Simulation summary

GaSb (space group #216), Ga-site Fe at the (111) ISF, in the q = 0 charge state | r2SCAN | local magnetic moment on Fe in the site adjacent to the fault plane 3.58 μ_B | local magnetic moment on Fe in the bulk-like region away from the fault 3.58 μ_B
BN (space group F-43m), Fe on B's site at the intrinsic stacking fault on (111), charge 0 | r2SCAN | local magnetic moment on Fe in the site adjacent to the fault plane 0.74 μ_B | local magnetic moment on Fe in the bulk-like region away from the fault 3.67 μ_B